AgSrSCl [P4/nmm] (ε_[001] = +2.4%, uniaxial) was studied in r2SCAN meta-GGA, where its mean transverse strain equals -0.728 %.